Computed values

DFT-PBEsol run on NbSn2 (Fddd), +1.6% biaxial strain in the (001) plane, other dimensions held finished: N(E) within ~0.4 eV of EF = 0.540 states/eV per atom, strain energy = 8.298 meV atom⁻¹, average of the two in-plane principal stresses (tension taken as positive) = 3.841 GPa
DFT (LDA) run on ordered Sn0.375Si0.625C (P3m1) finished: N(E) within ~0.4 eV of EF = 0.198 states/eV per atom
DFT (LDA) run on Pd5Al2 (C2/c) finished: N(E) within ~0.4 eV of EF = 0.407 states/eV per atom
r²SCAN+rVV10 run on VSn2PtSe8 (P-3m1) finished: N(E) within ~0.4 eV of EF = 0.296 states/eV per atom, spin polarisation in the vicinity of the Fermi level = 57.53 %, largest atomic spin magnetic moment = 1.605 μ_B
DFT-r2SCAN run on Mn4Al4Si3Ge (I4mm), no spin finished: N(E) within ~0.4 eV of EF = 0.833 states/eV per atom, energy relative to the FM-initialized state = 564.8 meV per Mn atom
r²SCAN+rVV10 run on TiHfZrTaSe8 (Cm) finished: N(E) within ~0.4 eV of EF = 0.342 states/eV per atom
r²SCAN+D3(BJ) run on TiVSn2S8 (P-3m1), under biaxial strain of -3.6% in the (0001) plane finished: N(E) within ~0.4 eV of EF = 0.216 states/eV per atom, spin polarisation in the vicinity of the Fermi level = 68.72 %, largest atomic spin magnetic moment = 1.241 μ_B
DFT-PBEsol run on FeCu2 (P21/m) (remark: not the ground state) finished: N(E) within ~0.4 eV of EF = 1.081 states/eV per atom, largest atomic spin magnetic moment = 2.453 μ_B
HSE12+SOC run on Ni2AuCuIn8 (P422) finished: N(E) within ~0.4 eV of EF = 0.345 states/eV per atom
DFT-HSE06 run on CoNi2Pt3Al6 (Pm) finished: N(E) within ~0.4 eV of EF = 0.287 states/eV per atom
vdW-DF3-opt2 run on Li3InSc8Ni4 (I4/mmm) finished: N(E) within ~0.4 eV of EF = 0.848 states/eV per atom
r²SCAN+SOC run on VWMoPd (P4mm), P4mm-ordered, unlike-pair fraction 29% finished: N(E) within ~0.4 eV of EF = 0.656 states/eV per atom
DFT-r2SCAN run on CaAuIn (Pnma), at a pressure of 2 GPa finished: N(E) within ~0.4 eV of EF = 0.410 states/eV per atom
DFT (LDA) run on La2Cu2O5 (P42/m) finished: N(E) within ~0.4 eV of EF = 0.377 states/eV per atom
r²SCAN-L run on Ta15Co (Cmmm) finished: N(E) within ~0.4 eV of EF = 1.144 states/eV per atom
BEEF-vdW run on Ni12InSi3 (P4/mmm) finished: N(E) within ~0.4 eV of EF = 0.900 states/eV per atom
DFT-PBEsol run on Co2Al5 (P63/mmc), +1.6% biaxial strain in the (11-20) plane, other dimensions held finished: N(E) within ~0.4 eV of EF = 0.295 states/eV per atom, strain energy = 6.702 meV atom⁻¹, average of the two in-plane principal stresses (tension taken as positive) = 4.838 GPa
DFT-r2SCAN run on Co3Ga2Al (I4/mmm) finished: N(E) within ~0.4 eV of EF = 0.547 states/eV per atom
rev-vdW-DF2 run on Nb2MoWSe8 (Pm), +2% biaxial strain in the (001) plane, other dimensions held finished: N(E) within ~0.4 eV of EF = 0.428 states/eV per atom, strain energy = 9.679 meV atom⁻¹, average of the two in-plane principal stresses (tension taken as positive) = 3.823 GPa
r²SCAN+SOC run on Mo2WPt6Cu3 (Cmmm), under biaxial strain of +2% in the (001) plane finished: N(E) within ~0.4 eV of EF = 0.522 states/eV per atom
DFT-r2SCAN run on Mo2C (Pbcn), under biaxial strain of +1.5% in the (100) plane finished: N(E) within ~0.4 eV of EF = 0.537 states/eV per atom, strain energy = 7.752 meV atom⁻¹, average of the two in-plane principal stresses (tension taken as positive) = 6.796 GPa
N12-SX run on Al3B5N5As3 (P3m1) finished: N(E) within ~0.4 eV of EF = 0.066 states/eV per atom
rev-vdW-DF2 run on VW2MoSe8 (Imm2) finished: N(E) within ~0.4 eV of EF = 0.365 states/eV per atom
WC run on TaIrSi (Pnma) finished: N(E) within ~0.4 eV of EF = 0.318 states/eV per atom